crystal & system & method & remark & result \\
\hline
low-density non-crystalline InGaZnO$_{4}$ (mass density 5.24 g/cm³) & 10 O atoms (those within 4 Å of the defect) at an O vacancy (charge 0; the missing O was bonded to 2 In and 1 Ga; nearest metals In at 2.4 Å, In at 2.5 Å, Ga at 3.1 Å, Ga at 3.4 Å and In at 3.5 Å) & r2SCAN & not checked against measurements; a learned potential made the glass & average defect-induced change in the initial-state O 1s binding energy of the same atoms 0.14 eV \\
restructured amorphous Si$_{3}$N$_{4}$ surface bearing NH$_{2}$ and NH following uptake of 3.4 HF per nm² & removal of one surface atom as NH3(g), 1.16 nm² cell & rev-vdW-DF2//r2SCAN+rVV10 & not checked against measurements; a rebuilt layer, which a real surface needn't reach; an upper bound; one patch of a glass that a learned potential made & E$_{removal}$ (easiest site found, any ligands from the surface) 1.36 eV \\
clean W(110) surface versus an a-SiO$_{2}$ surface with 4.1 OH groups per nm² & initial uptake of MoOCl4 after the inhibitor 3-hexyne (100 Pa; a layer with a one-molecule gap in each cell wherever it stays), precursor at 10 Pa & transition-state theory on optB88-vdW//r2SCAN+rVV10 (no better than guessing on published processes) & r2SCAN+rVV10 missed its lab check on sticking probabilities; first steps on ideal surfaces, not a film's selectivity; one patch of a glass that a learned potential made; the slab has a lower form; this approach missed its lab check on selectivity; uptake on W(110) may be too high & decadic logarithm of the uptake rate ratio r(W(110))/r(SiO$_{2}$) at 250 °C 1.1; decadic logarithm of the uptake rate ratio r(W(110))/r(SiO$_{2}$) at 400 °C 1.9; decadic logarithm of the uptake rate ratio r(W(110))/r(SiO$_{2}$) at 550 °C 2.4 \\
the gas-phase reaction TeMe(OiPr) → TeMe + OiPr & - & a collision-limit estimate on r2SCAN-D4//PBE0-D3(BJ) & not checked against measurements; spin-orbit coupling is treated only roughly & maximum possible log10 k∞ at 200 °C, k∞ in s⁻¹ -3.6; maximum possible log10 k∞ at 300 °C, k∞ in s⁻¹ 0.3; maximum possible log10 k∞ at 400 °C, k∞ in s⁻¹ 3.0 \\
chlorinated (-111)-oriented slab of monoclinic HfO$_{2}$ with 9.2 × 10¹⁴ chlorine atoms per cm² & ligand transfer Cl* + CH3COOH → CH3COO* + HCl, which hands CH3COO to a top Hf atom (originally bonded to 4 O and 3 Cl), 1.31 nm² cell & r2SCAN+rVV10 & not checked against measurements; includes the strain of a crowded layer & adsorption energy of the unreacted molecule (negative = exothermic) -0.67 eV; reaction energy with the surface in its lowest-energy configuration found, separated reactants to separated products -0.74 eV \\
SiBr2Cl2 adsorbed on Si/Ti-terminated C54-TiSi2(131) (axes a < b < c) & - & rev-vdW-DF2 & this method missed its lab check on binding energies; some starts fell apart, so it may be short-lived & ΔG$_{ads}$ (harmonic approximation, 200 °C, 10 Pa) 0.40 eV; ΔG$_{ads}$ (harmonic approximation, 300 °C, 10 Pa) 0.66 eV; ΔG$_{ads}$ (harmonic approximation, 400 °C, 10 Pa) 0.91 eV \\
Al$_{2}$SiO$_{5}$ in the amorphous state & reaction Si-O + H2O → Si-OH + H-O of one molecule with one Si-O bond, at one 1.6 Å bond picked as typical, with the attacked Si bonded to 4 O, and the leaving O to 2 Si at an angle of 137° to the bond & r2SCAN on r2SCAN+rVV10 geometries & barely checked against measurements; a learned potential made the glass; other bonds change too; probably about 0.2 eV too low, to judge by coupled cluster on molecules; the search is unsure in glasses with a metal; includes the molecule's move from another atom, where it may react more easily; the attacked bond doesn't fully break; a higher saddle may lie on the way & reaction barrier measured from the molecule's most stable state beside the bond 2.24 eV \\
4H-silicon carbide & Fe atom occupying a Si lattice site, 4H polytype, hexagonal (h) Si site, neutral, 1e20 defects/cm³, averaged over directions & PBEsol (partly with r2SCAN force constants) + T-matrix and Boltzmann transport & the same calculation in r2SCAN missed its lab check; from a small supercell, whose images affect the defect strongly & κ$_{L}$ (300 K, boundary MFP 20 nm) 25.1 W m⁻¹ K⁻¹; κ$_{L}$ (300 K, boundary MFP 100 nm) 55.4 W m⁻¹ K⁻¹; κ$_{L}$ (300 K, boundary MFP 1000 nm) 114 W m⁻¹ K⁻¹ \\
clean Si(001)-(2×1) surface with rebonded SB step edges & reaction GeH2(g) → GeH2* (addition to dangling bonds; the Ge atom bridges the two sites) at two neighbouring rebonded atoms at a step's foot (bare Si and bare Si), 4.73 nm² cell & r2SCAN+rVV10 & this method missed its lab check on barriers; no saddle was found; the steps were kept buckled, though a level form with spins is lower in some methods & activation energy from the start of the reaction path 0.00 eV \\
a Si dangling bond (backed by two O and one Si) with added H near the interface of SiO2 on Si(110) & 1.4 Å into the amorphous SiO2 from interface 1 & HSE06 & one site in one model; shallow levels aren't counted; a lower structure may be missing & single stable charge state over the full range of E$_{F}$ in the Si gap 0.00 e \\
Lu-substituted InGaZnO$_{4}$ (R3m, 25% of the Zn sublattice, 3.1×10²¹ cm⁻³) & crystal with Ga and Zn in separate layers, periodic array of neutral dopants, at the undoped r2SCAN lattice, no spin-orbit coupling & TASK on r2SCAN geometries & not checked against measurements & doping shift ΔE$_{v}$ of the lowest-energy component of the split VB edge -1.004 eV; Bloch spectral weight of the lowest level of the split VBM 21 %; doping-induced shift of the second-lowest sublevel of the split valence band edge -0.520 eV; spectral weight in the next-to-lowest level arising from valence band edge splitting 51 % \\
thermal ALD of Mo on Mo(110) from MoO2(acac)2, then NH3, then H2 & doses: 10 Pa for 2 s then 100 Pa for 10 s then 100 Pa for 10 s, with 5 s purges, acac: acetylacetonate & a mean-field microkinetic model on RPBE//rev-vdW-DF2 (worse than guessing on published processes) & this model missed its lab check; the model has no sink for the precursor's carbon, so any that stays limits growth; no growth of Mo; that may be false, as this functional puts deposition too far uphill; not yet steady & net Mo deposition per ALD cycle at 400 °C 0.00 atoms/nm² \\